{"compound": "V₂WHfSi₄", "space_group": "Pmm2", "method": "PBEsol", "E_f [eV/atom]": -0.32}
{"compound": "Ti3Co2Cu", "space_group": "P-3m1", "method": "WC", "remark": "doubtful: it includes the strain energy of another functional's geometry", "E_f [eV/atom]": -0.29}
{"compound": "VSn2Pt2S10", "space_group": "P-3m1", "method": "r2SCAN+D3(BJ)", "E_f [eV/atom]": -0.61}
{"compound": "Be₂CdMgTe₄", "space_group": "P3m1", "method": "SevenNet-l3i5+D3(BJ) (machine-learned potential)", "E_f [eV/atom]": -0.36}
{"compound": "D019 Fe3Sn", "space_group": "P63/mmc", "method": "PBEsol", "E_f [eV/atom]": 0.01}
{"compound": "Ni₂MnAs", "space_group": "P4/mmm", "method": "PBEsol", "E_f [eV/atom]": -0.21}
{"compound": "Au₃AsS₄", "space_group": "Pmn2₁", "method": "PET-MAD-S 1.6 (machine-learned potential)", "E_f [eV/atom]": -0.03}
{"compound": "In4GeP2Te", "space_group": "I-42m", "method": "PBEsol", "E_f [eV/atom]": -0.12}